| formula | symmetry | method | remark | energy relative to the P-1 structure [meV/atom] |
|---|---|---|---|---|
| AlCu | Pm-3m | PBE+D3 | doubtful: it includes the strain energy of another functional's geometry | 62.90 |
| Al2SiO5 | C2/c | optB88-vdW | doubtful: it includes the strain energy of another functional's geometry | 58.52 |